Within HSE06, on the structure from r2SCAN+rVV10, Be2B3P7O24 (C222, No. 21) is found to have an electronic permittivity in HSE06 of 2.12. Within HSE06, on the structure from r2SCAN, NaMgAl(CN2)F4 (Pnma) is found to have an electronic permittivity in HSE06 of 2.30. Within HSE06, on the structure from r2SCAN, BiHg2BeF7 (P1, No. 1) is found to have an electronic permittivity in HSE06 of 3.08. Within HSE06, on the structure from r2SCAN+rVV10, HgNiS2 (P21/c, No. 14) is found to have an electronic permittivity in HSE06 of 9.46. Within HSE06, on the structure from r2SCAN, AgNbO3 (R3c, No. 161) is found to have an electronic permittivity in HSE06 of 5.44. Within HSE06, on the structure from r2SCAN, ferroelectric LiNbO3 is found to have an electronic permittivity in HSE06 of 4.57. As measured, it has an electronic permittivity of 4.5 (single crystal, at 1060 nm, square of refractive index at 1.06 um). Hf2ZrS6 (P-31m) was studied in HSE06, on the structure from r2SCAN, where its electronic permittivity in HSE06 equals 6.58. Within HSE06, on the structure from r2SCAN, KReO4 (I41/a) is found to have an electronic permittivity in HSE06 of 2.59.